Computed values

## Sr$_{2}$NiH$_{5}$ in I4mm, #107, neutral Sr interstitial ($\mathrm{Sr_{i}}$), supercell size: 32 atoms
HSE06 hybrid DFT results
remark: doubtful: the cells may be in different spin or electronic states, so their differences needn't come from the stated change
D(E) averaged from about 0.4 eV below to about 0.4 eV above E$_{F}$: 0.162 states/eV per atom

## L12 PdCu$_{3}$
DFT-LDA results
D(E) averaged from about 0.4 eV below to about 0.4 eV above E$_{F}$: 0.383 states/eV per atom

## Mg$_{5}$Ga$_{4}$Al$_{4}$ in P$\bar{1}$, #2, neutral vacant Mg site (VMg) (4-fold site), supercell size: 26 atoms
r2SCAN+rVV10 results
D(E) averaged from about 0.4 eV below to about 0.4 eV above E$_{F}$: 0.395 states/eV per atom

## Mg3Ni2Ga in Fd-3m, Si substituting for Ga, 1 in 4
HSE06 hybrid DFT results
D(E) averaged from about 0.4 eV below to about 0.4 eV above E$_{F}$: 0.333 states/eV per atom

## In$_{2}$Al$_{4}$N$_{3}$P$_{3}$ in P1, #1
HSE06 hybrid DFT results
D(E) averaged from about 0.4 eV below to about 0.4 eV above E$_{F}$: 0.063 states/eV per atom

## Fe$_{2}$CoPd$_{3}$Ni$_{2}$ in R3m, #160, Li substituting for Ni (LiNi) (next to 3 Fe, 6 Ni and 3 Pd), 25% Li doping
DFT (PBEsol) results
D(E) averaged from about 0.4 eV below to about 0.4 eV above E$_{F}$: 1.005 states/eV per atom
degree of spin polarisation around E$_{F}$: -52.08 %
total magnetic moment per cell: 18.04 μB
largest local spin magnetic moment μ$_{spin}$: 2.819 μB

## Ba$_{8}$Bi$_{5}$Te in I$\bar{4}$, #82, neutral C at an interstitial site ($\mathrm{C_{i}}$), supercell size: 28 atoms
optB88-vdW results
remark: doubtful: the average over energy may be far from the value at the Fermi level itself, and can even change the other way
D(E) averaged from about 0.4 eV below to about 0.4 eV above E$_{F}$: 0.387 states/eV per atom

## MnFeGa12 in Amm2
r2SCAN+SOC results
D(E) averaged from about 0.4 eV below to about 0.4 eV above E$_{F}$: 0.333 states/eV per atom